TiGe [No. 123] | LDA (remark: without LO-TO splitting) | highest zone-center phonon frequency 291 cm-1
Y2BiO2 [No. 139], -2.4% biaxial strain in the (100) plane | PBEsol (remark: without LO-TO splitting) | highest zone-center phonon frequency 545 cm-1
CH3Cl [Cmc21], at 1.5 GPa | PET-OMat-S+D3(BJ) (machine-learned potential) (remark: without LO-TO splitting) | highest zone-center phonon frequency 3113 cm-1
ZrIn3 [No. 139], -1.2% biaxial strain in the (001) plane | PET-MAD-S 1.6 (machine-learned potential) (remark: without LO-TO splitting) | highest zone-center phonon frequency 197 cm-1
Ti3Ru3BP2 [No. 189] | PET-OMat-S (machine-learned potential) (remark: without LO-TO splitting) | highest zone-center phonon frequency 511 cm-1
Mg2CdZn3Te6 [No. 156] | PET-OMat-S (machine-learned potential) (remark: without LO-TO splitting) | highest zone-center phonon frequency 278 cm-1
Ga4AlP2As3 [No. 160], +1.5% biaxial strain in the (0001) plane | HSE06 (remark: without LO-TO splitting) | highest zone-center phonon frequency 407 cm-1
RbCdIrBr4Cl2 [C2], +3.6% biaxial strain in the (100) plane | PBEsol (remark: without LO-TO splitting) | highest zone-center phonon frequency 318 cm-1
MgCd4Se3Te2 [No. 160] | PBEsol (remark: without LO-TO splitting) | highest zone-center phonon frequency 259 cm-1
Hf2GaC [No. 166], -1.5% uniaxial strain along [11-20] | r2SCAN (remark: without LO-TO splitting) | highest zone-center phonon frequency 609 cm-1
NbV3Ni8 [Immm], +0.5% biaxial strain in the (001) plane | PBEsol (remark: without LO-TO splitting) | highest zone-center phonon frequency 286 cm-1
VCo2Zn [No. 225] | vdW-DF-cx (remark: without LO-TO splitting) | highest zone-center phonon frequency 262 cm-1